Calculated properties

crystal & system & method & remark & BE of occupied level 2 (levels counted from the highest, degeneracies grouped) [eV] & BE of occupied level 3 (levels counted from the highest, degeneracies grouped) [eV] & BE of occupied level 4 (levels counted from the highest, degeneracies grouped) [eV] & BE of occupied level 5 (levels counted from the highest, degeneracies grouped) [eV] & BE of occupied level 6 (levels counted from the highest, degeneracies grouped) [eV] & BE of occupied level 7 (levels counted from the highest, degeneracies grouped) [eV] \\
\hline
gaseous ZnI2 & name: zinc diiodide & G0W0@ωB97X-D3(BJ)//ωB97X-D3(BJ) & not checked against measurements & 10.4 & 11.1 & 12.6 & 18.4 & 18.5 & 21.0 \\